First-principles data

Calculations on the Pd-Pt-Zn compound Pd₃PtZn [C2/c] with DFT (r2SCAN) yield a formation energy from the elements of -0.28 eV atom⁻¹.